Simulation summary

intermetallic CoIr2 (No. 71), isolated Tl impurity by r2SCAN meta-GGA → heat of solution of Tl on Ir's site 1.89 eV, heat of solution of Tl on Ir's site at saturation 1.89 eV, change of volume by one atom of Tl on Ir's site 7.6 Å³